zinc blende InP, complex of the phosphorus vacancy and a nitrogen substitutional on phosphorus, q = +1 by r²SCAN (remark: such values missed their lab check, which had only other elements; one k-point can split like atoms by about 0.3 eV) -> initial-state ΔBE(In 3d) vs. defect-free crystal (single atom at r = 1.6 Å from defect center) 1.09 eV, initial-state ΔBE(In 3d) vs. defect-free crystal (single atom at r = 3.0 Å from defect center) 0.47 eV, initial-state In 3d ΔBE referenced to the defect-free host (1 atom, distance to defect center 3.1 Å, algebraic minimum over 2 nonequivalent sites at that distance) 0.55 eV, In 3d BE shift vs. defect-free bulk in the initial-state approximation (single atom 3.1 Å from the defect centre, higher-valued of 2 environments at this distance) 0.63 eV, initial-state ΔBE(P 2p) vs. defect-free crystal (single atom at r = 3.3 Å from defect center) 0.34 eV, initial-state ΔBE(In 3d) vs. defect-free crystal (single atom at r = 3.5 Å from defect center) 0.85 eV
CuAu-I ordered InGaAs2 in P-4m2, Si on In's site next to Zn on Ga's site, In and Ga in alternate (001) planes (the real alloy is mostly random), charge 0 by r²SCAN (remark: such values missed their lab check, which had only other elements; one k-point can split like atoms by about 0.3 eV) -> initial-state In 3d BE shift vs. the perfect crystal (avg. of 2 atoms, 3.6 Å from defect center) 0.01 eV, initial-state Ga 2p BE shift vs. the perfect crystal (avg. of 2 atoms, 3.6 Å from defect center) 0.04 eV, initial-state ΔBE(Ga 2p) vs. defect-free crystal (single atom at r = 4.6 Å from defect center) 0.12 eV, initial-state ΔBE(In 3d) vs. defect-free crystal (single atom at r = 5.4 Å from defect center) 0.11 eV, initial-state Ga 2p BE shift vs. the perfect crystal (avg. of 2 atoms, 5.4 Å from defect center) 0.16 eV